Calculated properties

## FeGeOSe (Pca21), free-standing 2D crystal, 2 layers
HSE06 hybrid DFT results
remark: not the ground state; doubtful: the cells may differ in a second way, such as a distortion that only some of them made, so their differences needn't come from the stated change
calculated E_gap: 1.38 eV

## MgZnS2 (Cm)
HSE06 hybrid DFT results
calculated E_gap: 3.93 eV